Computed values

Crystal, Symmetry, Theory, Result
ScNbO4, Cmmm, DFT (r2SCAN), cell volume per atom 12 Å^3/atom
MoInSn, Fddd, DFT (r2SCAN), absolute value of the nuclear quadrupole coupling constant of indium 529 MHz; frequency of the uppermost In NQR line 83.2 MHz; electric field gradient V_zz at Sn -24.9 ×10²¹ V/m²; asymmetry parameter η of the Sn EFG tensor 0.67
Ba4As, Cm, r2SCAN+rVV10, elastic tensor component C11 28.6 GPa; elastic tensor component C12 7.0 GPa; elastic tensor component C13 4.5 GPa; elastic tensor component C22 47.9 GPa; elastic tensor component C23 6.0 GPa; elastic tensor component C33 30.9 GPa
CaMg6Si2, P4/mmm, DFT (r2SCAN), mean Bader charge on calcium atoms 1.40 e; mean Bader charge on magnesium atoms 0.57 e; mean Bader charge on silicon atoms -2.41 e